Simulation summary

scandium and hydrogen co-doped monoclinic Hf₀.₅Zr₀.₅O₂ (P21/c) with cation-site and anion-site dopant fractions of 6.25% and 3.12% respectively, stress-free, one quasi-random Hf15Zr15Sc2O62H2 cell
functional: r2SCAN+rVV10
effective coordination number of O: 3.5
average length of bonds to O: 2.132 Å
effective coordination number of H: 2.9
average length of bonds to H: 2.136 Å

polar orthorhombic (Pca21) ZrO2 with Y on 6.25% of the cation sites and Mo on 3.12% of the cation sites, stress-free, one quasi-random Zr29Y2MoO64 cell
functional: r2SCAN+rVV10
effective coordination number of O: 3.3
average length of bonds to O: 2.138 Å

antipolar o-HfO₂ (Pbca) with 3.12% of cation sites occupied by Sr and 6.25% by Nb, stress-free, one quasi-random Hf29Nb2SrO64 cell
functional: r2SCAN+rVV10
effective coordination number of O: 3.4
average length of bonds to O: 2.127 Å

zinc blende Zn0.67Mg0.33O with Ga on 4.17% of the cation sites and compensating vacancies on 2.08% of the cation sites, stress-free, one quasi-random Zn29Mg16Ga2O48 cell
functional: r2SCAN+rVV10
effective coordination number of O: 3.9
average length of bonds to O: 1.958 Å

polar orthorhombic (Pca21) Hf0.5Zr0.5O2 with Gd on 12.5% of the cation sites and compensating vacancies on 3.12% of the O sites, clamped to the polar phase's (111) plane at -2% biaxial strain, in its own lowest orientation, one quasi-random Hf14Zr14Gd4O62 cell
functional: r2SCAN+rVV10
effective coordination number of O: 3.4
average length of bonds to O: 2.138 Å

antipolar o-HfO₂ (Pbca) with 3.12% of cation sites occupied by Ca and 3.12% by W, stress-free, one quasi-random Hf30CaWO64 cell
functional: r2SCAN+rVV10
effective coordination number of O: 3.4
average length of bonds to O: 2.124 Å

antipolar orthorhombic (Pbca) Hf0.5Zr0.5O2 with Mg on 6.25% of the cation sites and compensating vacancies on 3.12% of the O sites, clamped to the polar phase's (001) plane at -2% biaxial strain, in its own lowest orientation, one quasi-random Hf15Zr15Mg2O62 cell
functional: r2SCAN+rVV10
effective coordination number of O: 3.4
average length of bonds to O: 2.130 Å

nonpolar orthorhombic Pbcn polymorph of HfO₂ at cation fractions of 3.12% Al and 3.12% P, stress-free, one quasi-random Hf30AlPO64 cell
functional: r2SCAN+rVV10
effective coordination number of O: 2.8
average length of bonds to O: 2.046 Å

nonpolar orthorhombic Pbcn polymorph of ZrO₂ at cation fractions of 6.25% Ba and 12.5% Ta, stress-free, one quasi-random Zr26Ta4Ba2O64 cell
functional: r2SCAN+rVV10
effective coordination number of O: 2.7
average length of bonds to O: 2.084 Å

nonpolar orthorhombic Pbcn polymorph of HfO₂ at cation fractions of 3.12% Sr and 3.12% Mo, stress-free, one quasi-random Hf30SrMoO64 cell
functional: r2SCAN+rVV10
effective coordination number of O: 2.8
average length of bonds to O: 2.071 Å

polar orthorhombic (Pca21) HfO2 with Y on 3.12% of the cation sites and P on 3.12% of the cation sites, stress-free, one quasi-random Hf30YPO64 cell
functional: r2SCAN+rVV10
effective coordination number of O: 3.2
average length of bonds to O: 2.090 Å

polar orthorhombic (Pca21) Hf0.5Zr0.5O2 with Ti on 12.5% of the cation sites, (001) film at -2% biaxial strain, one quasi-random Hf14Zr14Ti4O64 cell
functional: r2SCAN+rVV10
effective coordination number of O: 3.4
average length of bonds to O: 2.101 Å

polar orthorhombic Hf₀.₅Zr₀.₅O₂ (space group 29) with cation-site Al at 12.5% and compensating O vacancies on 3.12% of the O sublattice, clamped to the polar phase's (001) plane at 0% biaxial strain, in its own lowest orientation, one quasi-random Hf14Zr14Al4O62 cell
functional: r2SCAN+rVV10
remark: the best-oriented polar phase is strongly distorted
effective coordination number of O: 3.1
average length of bonds to O: 2.088 Å

layered hexagonal (held flat) Zn0.67Mg0.33O with In on 12.5% of the cation sites and compensating vacancies on 6.25% of the cation sites, stress-free, one quasi-random Zn23Mg16In6O48 cell
functional: r2SCAN+rVV10
effective coordination number of O: 4.3
average length of bonds to O: 2.041 Å

P21/c HfO₂ co-doped with 3.12% Al and 3.12% Y on the cation sublattice, charge-compensated by vacancies on 1.56% of O sites, stress-free, one quasi-random Hf30AlYO63 cell
functional: r2SCAN+rVV10
effective coordination number of O: 3.4
average length of bonds to O: 2.118 Å

orthorhombic antipolar Hf₀.₅Zr₀.₅O₂ (space group No. 61, Pbca) containing chromium on 12.5% of its cation sites and charge-balancing oxygen vacancies on 3.12% of its O sites, stress-free, one quasi-random Hf14Zr14Cr4O62 cell
functional: r2SCAN+rVV10
effective coordination number of O: 3.4
average length of bonds to O: 2.117 Å

antipolar o-HfO₂ (Pbca) with 3.12% of cation sites occupied by Ca and 3.12% by Mo, stress-free, one quasi-random Hf30CaMoO64 cell
functional: r2SCAN+rVV10
effective coordination number of O: 3.4
average length of bonds to O: 2.124 Å